Computed values

## Si(100)-(2×1) with two H atoms per dimer, one at each end, P atom (in Cl2P; bonded to 2 Cl, and to Si of the surface) of reacted PCl3 (split into Cl2P (on Si) and Cl (on Si)), adsorbed at a surface density of 0.85 × 10¹⁴ per cm²
r2SCAN+rVV10 results
remark: other products may be lower
P–Cl bond length: 2.08 angstrom
length of the P-Si bond to the substrate: 2.31 angstrom
z coordinate relative to the highest non-hydrogen atom of the slab without adsorbate: 2.3 angstrom

## monoclinic As2Se3 in P21/c, F at the Se position (FSe), Wyckoff position 4e, coordinated by 2 As at 2.41 Å on average
r2SCAN+rVV10 with HSE06 band edges results
remark: this method missed its lab check
highest stable charge state: 1 e
lowest stable defect charge state: -1 e

## Ge, Cl substitutional (ClGe)
r²SCAN results
Bader charge on Cl for defect charge state q = +1: -0.58 e
Bader charge on Cl for defect charge state q = 0: -0.59 e
Bader charge on Cl for defect charge state q = -1: -0.66 e

## an isolated pair of neutral Ne and Al atoms, lowest electronic state found, spin-unrestricted
scalar-relativistic r2SCAN results
remark: the basis may hold a barely bound electron too tightly
⟨S^2⟩ at 0.125 Å separation: 0.76

## amorphous In-Ga-Zn oxide (In:Ga:Zn = 1:1:4), Zn atom (bonded to 4 O; to 5 O without the defect; 1.99 Å from the defect) at an O vacancy (charge +2; the missing O was bonded to 1 In and 3 Zn; nearest metals Zn at 2.0 Å, Zn at 2.3 Å, In at 2.4 Å, Zn at 2.6 Å and Zn at 3.3 Å)
HSE06 on r2SCAN geometries results
remark: such values missed their lab check; a learned potential made the glass
⁶⁷Zn quadrupole coupling constant (C_Q): 14.5 MHz

## added Cu atom in a-SiN:H (H content 20 at.%), q = +1, cell-to-cell mean
RPA on r2SCAN's orbitals results
remark: not checked against measurements; the glass is a bond-switching model; the guest binds to a flaw of the glass in some cells; from 1 of 4 cells
correction to the r2SCAN barrier for migrating 10 Å from the lowest-energy site: 0.05 eV

## gas-phase ion-pair formation e⁻ + Cu(OMe) → Cu⁻ + OCH3⁺ (rearranged) + e⁻
PBE0-D3(BJ)//ωB97X-D3(BJ) results
remark: not checked against measurements
thermochemical onset at 0 K: 8.51 eV

## surface reaction CHC(ads) → CH(ads) + C(ads) on Si-terminated PtSi(011) (lattice constants b < a < c)
r2SCAN+rVV10//rev-vdW-DF2 results
remark: the same calculation in rev-vdW-DF2 missed its lab check; the surface itself rearranges; only an estimate, as no saddle converged
energy barrier for the surface reaction from the adsorbed initial state: 2.70 eV

## the reaction ZnCl2* → ZnCl* + Cl* on Ir(111)
harmonic transition-state theory on rev-vdW-DF2 results
remark: this method missed its lab check on barriers
200 °C forward rate constant, log10(k/s⁻¹): 11.8
300 °C forward rate constant, log10(k/s⁻¹): 12.1
400 °C forward rate constant, log10(k/s⁻¹): 12.3
lg(k_rev/s⁻¹) at 300 °C, site-normalised, unit coverages: 10.2
log10 of the reaction probability per incident gas molecule at 300 °C: 0.0

## F_O in amorphous In-Ga oxide (In:Ga = 1:1), relative to half a molecule each of F2 and O2, electron chemical potential at the CBM, O site with original nearest neighbours Ga at 1.82, 2.01 Å and In at 2.16, 2.20 Å
DD-PBE0 results
remark: a learned potential made the glass; not checked against measurements; one site in one model
E_form, charge state +1: -0.49 eV
E_form, charge state -1: 0.80 eV

## silanol-terminated alpha-quartz SiO2(0001) (9.7 OH nm⁻², all geminal), ordered monolayer of the aminosilane C16H34F3NSi (O-H* + R-SiMe2(NMe2) → O-SiMe2R* + HNMe2, R = 12,12,12-trifluorododecyl), molecules packed at 2.44 per nm², 2 to a cell
rev-vdW-DF2 results
remark: this kind of calculation missed its lab check
SAM thickness (uncoated surface's top atom to molecules' top atom, H atoms excluded): 11.3 angstrom

## InGaZnO4 (amorphous, low density, 5.53 g/cm³), O atom (neighbours Ga at 1.86 Å (which has 4 O), Ga at 1.88 Å (4 O), In at 2.13 Å (5 O)), defect-free quenched configuration #4, spectral broadening 1 eV, measured ZnO peak used as the energy calibration standard
r2SCAN with a full core hole results
remark: such values missed their lab check; a learned potential made the glass
O K-edge absorption onset at a cross section of 0.25 Mb: 532.75 eV
E_centroid (O K-edge XAS, 528–548 eV): 538.31 eV
O K-edge XAS peak position (1st of 2 peaks): 534.4 eV
photon energy of O K-edge absorption peak 2 of 2: 535.7 eV

## hexafluoroacetylacetone (enol) adsorbed on hydroxylated α-Al2O3(0001), with 15.3 bridging OH per nm², coverage 0.73 per nm², intact
r2SCAN+rVV10 results
remark: at best metastable, as a reacted form is lower in r2SCAN+rVV10
surface preparation energy (distortion to the adsorption geometry): 0.05 eV
adsorbate contribution to the deformation energy: 0.06 eV
interaction energy between the distorted adsorbate and distorted surface: -0.98 eV
nonlocal correlation contribution to the adsorption energy (dispersion): -0.50 eV

## pristine C54 TiSi2(001), C atom (in CO; bonded to O, and to 2 Si and Ti of the surface) of reacted CoCp(CO)2 (split into C5H5Co (on Si and Ti), CO (on Ti) and CO (on Si and Ti)), adsorbed at a surface density of 0.64 × 10¹⁴ per cm²
PBEsol ΔSCF on r2SCAN+rVV10 geometries results
remark: not checked against measurements; the thin slab distorts; the surface is metastable, as it has a lower form; other products may be lower
C 1s core-level shift relative to C bonded to O and Co in gas-phase CoCp(CO)2, after adding the work function of the adsorbate-free surface: -4.98 eV

## HfO2:Zr in the polar orthorhombic phase at 25% cation substitution, the dopants filling adjacent (100) cation planes in turn, fully relaxed Hf24Zr8O64 supercell
r²SCAN results
calculated energy gap (counting any defect levels): 4.68 eV

## Ru(cyclo-CCHCHCHCH)(CH3)(CO)2* → Ru(CH3)(CO)2* + cyclo-CCHCHCHCH* on Ru(0001)
harmonic transition-state theory on rev-vdW-DF2 results
remark: this method missed its lab check on barriers
200 °C forward rate constant, log10(k/s⁻¹): 2.8
300 °C forward rate constant, log10(k/s⁻¹): 4.5
400 °C forward rate constant, log10(k/s⁻¹): 5.8
lg(k_rev/s⁻¹) at 300 °C, site-normalised, unit coverages: 10.9

## solid C16H41N3Si3 (SMILES CC(C)N=C(N(C(C)C)[Si](C)(C)C)N([Si](C)(C)C)[Si](C)(C)C), molecular crystal, space group P-1, Z = 2 in the primitive cell
rev-vdW-DF2 results
density: 1.068 g/cc

## gas-phase reaction SeHMe → SeH + Me
ωB97M(2)//PBE0-D3(BJ) results
bond dissociation enthalpy (BDE) at 298 K: 269.6 kJ mol⁻¹

## the gas-phase dissociative ionization e⁻ + WO2(NMe2)2 → WO(NMe2)2 + O⁺ + 2 e⁻
r2SCAN-D4//ωB97X-D3(BJ) results
remark: not checked against measurements
thermochemical onset at 0 K: 21.13 eV

## hexagonal WC in P-6m2, Ni solute, element-rich limits at μi = μi(pure element) or where a vacancy formation energy reaches zero, other compounds neglected
r²SCAN results
remark: not checked against measurements
Q_int (equilibrium, W-rich, from the most stable site): 5.94 eV
Q_int (equilibrium, C-rich, from the most stable site): 6.40 eV

## layered hexagonal Al0.83Sc0.17N (held flat) where O fills 6.25% of the anion sites and compensating vacancies fill 2.08% of the cation sites, zero external stress, random alloy modelled by one Al39Sc8N45O3 SQS
GGA-PBEsol results
remark: not checked against measurements
lattice constant a: 3.369 angstrom
unit-cell parameter c: 4.198 angstrom

## 3R-stacked bilayer WSe2 (AbA BcB), stacking listed bottom to top, anions in uppercase, under an out-of-plane electric field D/ε0, positive pointing up, fixed atomic positions
r2SCAN+rVV10 results
remark: not checked against measurements
out-of-plane electronic polarizability per unit area divided by ε_0 (slope of potential step vs. field): 11.07 angstrom

## cubic SiC in F-43m, PKA on the C sublattice, PKA bonded to 4 Si, 184-atom supercell, T = 0 K, recoil about 3° off [111] and 68° from the direction to a bonded neighbor, impact parameter 1.6 Å with the Si atom 3.2 Å ahead, single trajectory at a PKA energy of 20.6 eV
r2SCAN molecular dynamics results
PKA displacement at t = 24.14 fs: 2.80 angstrom
PKA displacement at t = 36.26 fs: 3.57 angstrom
PKA displacement at t = 53.8 fs: 4.07 angstrom
PKA displacement at t = 81.77 fs: 3.69 angstrom
PKA displacement at t = 120.54 fs: 3.36 angstrom
PKA displacement at t = 182 fs: 3.06 angstrom

## La/Gd co-doped HfO2 (3.12/3.12 cat.%, antipolar o-phase, Pbca) with 1.56% of its O sites vacant for charge balance, zero external stress, random alloy modelled by one Hf30LaGdO63 SQS
r²SCAN results
remark: not checked against measurements
shortest edge length of the pseudo-cubic unit cell: 5.027 angstrom
second-longest pseudocubic lattice parameter: 5.100 angstrom
longest pseudocubic axis: 5.255 angstrom

## unsupported 8-cation-layer (110) slab cleaved from ferroelectric o-ZrO2 (Pca21), polar direction c, at the film's own equilibrium in-plane lattice, areas of the bulk-truncated cell, no surface passivation
r2SCAN+rVV10 results
remark: not checked against measurements
surface energy (mean of both faces): 1.87 J/m2
total energy relative to the bulk m-phase (P21/c): 576.7 meV per cation
bulk energy of the parent phase with respect to monoclinic P21/c bulk: 34.8 meV per cation
magnitude of the vacuum-level offset between the two faces: 0.00 eV

## amorphous In-Zn oxide (In:Zn = 1:2), Zn atom (with a share of the trapped electrons; neighbours O at 1.95, 1.96 and 2.07 Å; nearest metal In at 2.58 Å; 3.04 Å from the defect) at interstitial H (charge -1; as a hydroxyl; nearest metals Zn at 2.3 Å, Zn at 2.4 Å, Zn at 2.5 Å, In at 2.8 Å and Zn at 3.0 Å)
r²SCAN results
remark: such values missed their lab check; a learned potential made the glass; metals trap two of the electrons, and in HSE06 such forms are almost never as stable as charge +1
⁶⁷Zn quadrupole coupling constant (C_Q): 14.8 MHz
EFG tensor asymmetry: 0.49

## aqueous [VOF4]²⁻, distorted square pyramidal, doublet
ωB97M-V/SMD//B3LYP-D4 with no outer waters results
V IAO atomic charge: 1.53 e
average IAO charge per F ligand: -0.70 e
IAO charge on the oxo ligand: -0.73 e
V atomic spin density: 1.04

## bare Mo(110), reaction MoO2Cl2 → MoOCl2* + O* at a full inhibitor layer of 1-hexyne (bound by BuCCH → C6H9* + ½ H2; 5.9 per nm²), less one molecule per cell,, 1.54 nm² cell, gas at 10 Pa
transition-state theory on r2SCAN+rVV10 results
remark: not checked against measurements; from a constrained structure, not a true saddle; other bonds change too; the top may be a constrained point on the way into the layer; with estimated vibrations
common logarithm of the net per-site reaction rate in s⁻¹ at 250 °C, competition from other reactions ignored: 1.5
common logarithm of the net per-site reaction rate in s⁻¹ at 400 °C, competition from other reactions ignored: 1.1
common logarithm of the net per-site reaction rate in s⁻¹ at 550 °C, competition from other reactions ignored: 0.9

## (Zn, V)-codoped w-AlN with Zn on 25% and V on 12.5% of cation sites, zero external stress, random alloy modelled by one Al30Zn12V6N48 SQS
r2SCAN+rVV10 results
density: 4.108 g/cc

## gas-phase dissociative electron attachment e⁻ + NEtMe2 → NEtMe + CH3⁻, parent molecule: ethyldimethylamine
CCSD(T)//ωB97X-D3(BJ) results
remark: not checked against measurements
thermochemical onset at 0 K: 3.21 eV

## amorphous oxide of In and Zn in the atomic ratio 1:3, O atom (bonded to 2 In and 1 Zn; 2.63 Å from the defect) at an O vacancy (charge +2; the missing O was bonded to 2 In and 2 Zn; nearest metals In at 2.2 Å, Zn at 2.5 Å, Zn at 2.5 Å, In at 2.7 Å and In at 3.2 Å)
LAK on r2SCAN geometries results
remark: such values missed their lab check; a learned potential made the glass
oxygen-17 quadrupolar coupling C_Q: 2.80 MHz

## orthorhombic AlPtY in Pnma, structure optimized with r2SCAN, axes chosen so that c > a > b
HSE06 + Boltzmann transport with a constant mean free path results
remark: not checked against measurements
three-axis average of the transverse orbital MR at a field-mean free path product of 100 T nm: 2.2 %
three-axis average of the transverse orbital MR at a field-mean free path product of 1000 T nm: 45 %
longitudinal orbital MR ratio [ρ(B) − ρ(0)]/ρ(0) at Bℓ = 100 T nm, three-axis mean: 0.84 %
longitudinal orbital MR ratio [ρ(B) − ρ(0)]/ρ(0) at Bℓ = 1000 T nm, three-axis mean: 13 %